| formula | space group | theory | result |
|---|---|---|---|
| rhombohedral ordered Mg₀.₅Hg₀.₅S | #160 | r²SCAN | Hg 5d PDOS per atom integrated over occupied states 10; mercury 5d band centre (filled states only, valence band top at zero) -6.19 eV; S 3p PDOS per atom integrated over occupied states 5.2; sulfur 3p band centre (filled states only, valence band top at zero) -2.28 eV |
| triclinic MgMnIn₂Br₆ | #2 | r2SCAN+U+rVV10 | nearest-neighbour bond length d(Mg–Br) 2.63 Å; nearest-neighbour bond length d(Mn–Br) 2.65 Å; nearest-neighbour bond length d(In–Br) 3.33 Å |
| monoclinic Sr₂LuIrO₆ | #14 | r²SCAN | C11 235 GPa; C12 134 GPa; C13 114 GPa; C22 236 GPa; C23 94.8 GPa; C33 269 GPa |
| orthorhombic SnVO₄ | #65 | r2SCAN+U shifted to the HSE06 gap | refractive index na at 589 nm 2.38; refractive index nb at 589 nm 2.19; index of refraction along c at a wavelength of 589 nm 2.44 |
| orthorhombic Y₂Ga₂Sn | #65 | r²SCAN | dNN(Ga–Ga) 2.44 Å; nearest-neighbour bond length d(Ga–Sn) 2.75 Å; nearest-neighbour bond length d(Y–Ga) 3.07 Å |
| Ni5Zn2Sb | I4/mmm | r²SCAN | nearest-neighbour bond length d(Ni–Zn) 2.47 Å; dNN(Ni–Ni) 2.59 Å; nearest-neighbour bond length d(Ni–Sb) 2.59 Å |
| orthorhombic Ca₃Ag₃Al₈ | #71 | r²SCAN | (ρλ)_max (worst transport axis) 24.4 ×10⁻¹⁶ Ω m² |
| MnCo2InC | P4/mmm | r²SCAN | bulk modulus B 139 GPa |
| Cs2LiYF6 | Fm-3m | r2SCAN shifted to the HSE06 gap | direct absorption onset at α = 10 μm⁻¹ 9.97 eV; α at 589 nm (direct transitions only) 0.00 per μm; ideal PCE at 0.5 μm absorber thickness (direct transitions only) 0.0 % |
| monoclinic Tl₂CaUSe₄ | #10 | r2SCAN+rVV10 | net magnetization 0.099 T |
| Cs2AgClF8 | Immm | r²SCAN | zz component of the Cl electric-field-gradient tensor in its principal axis system -76.4 ×10²¹ V/m²; EFG asymmetry parameter η at the Cl site 0.00; magnitude of the Cl quadrupole coupling constant 151 MHz; frequency of the uppermost Cl NQR line 75.4 MHz |
| alpha-CaSiN₂ | - | r²SCAN | C11 249 GPa; C12 33.4 GPa; C13 125 GPa; C22 266 GPa; C23 114 GPa; C33 295 GPa |
| Sr3PbTe4 | Pmmm | r2SCAN+rVV10 | density of states effective mass for electrons 0.89 m_0; Nc at 300 K 2.1e+19 cm^-3; energy offset of the second conduction band from the first 0.84 eV; hole eff. mass 0.28 m_0; hole density-of-states effective mass 1.1 m_0; effective valence band density of states (300 K) 2.9e+19 cm^-3 |
| orthorhombic Rb₂PO₃F | #62 | HSE06 | calculated Eg 6.24 eV |
| triclinic Li₂FeIn(P₂O₇)₂ | #1 | r2SCAN+U shifted to the HSE06 gap | long-wavelength index of refraction 1.64; optical permittivity ε_opt 2.69; n(589 nm) 1.66; zero-frequency electronic birefringence Δn(0) 0.027; 589 nm birefringence 0.031; Abbe value 40 |
| orthorhombic SrIrGa₂ | #63 | r²SCAN | energy width ΔE of the hyperbolic window 0.00 eV; average interband contribution to Im(ε) in the 800–2500 nm range 27 |
| triclinic CsRbFeCl₄ | #2 | r2SCAN+U+rVV10 | zz component of the Cs electric-field-gradient tensor in its principal axis system 2.33 ×10²¹ V/m²; EFG asymmetry parameter η at the Cs site 0.63; magnitude of the Cs quadrupole coupling constant 0.193 MHz; frequency of the uppermost Cs NQR line 0.040 MHz; zz component of the Rb electric-field-gradient tensor in its principal axis system -3.43 ×10²¹ V/m²; EFG asymmetry parameter η at the Rb site 0.87 |
| triclinic LiCoF₆ | #2 | r2SCAN+U | conduction-band effective mass 19.00 m_0 |
| Ca2Rh4ZnAs3 | P-4m2 | r²SCAN | Fermi-level density of states 0.48 per eV per atom |
| Zr3Ir6Si5 | Pmmn | r²SCAN | mean atomic volume 15.7 Å^3/atom |
| monoclinic MnNBr₃ | #12 | r2SCAN+U+rVV10 | hole effective mass along the a axis 1.8 m_0; effective mass of holes in the b direction 11 m_0 |
| Ba3In2Sn2 | Immm | r²SCAN | CIELAB lightness L* 74; a* -3; b* (CIELAB color) 1; C* 4 |
| orthorhombic Sc₇Co₂Te₂ | #44 | r²SCAN | C44 29.8 GPa; C55 34.4 GPa; C66 47.4 GPa |
| monoclinic C₈H₃Cl₂FN₂ | #14 | r2SCAN+rVV10 shifted to the HSE06 gap | index of refraction at 22° to the a-axis for a wavelength of 589 nm 1.64; index of refraction at 589 nm for light polarized 31° from the c-axis 2.07; refractive index nb at 589 nm 2.19 |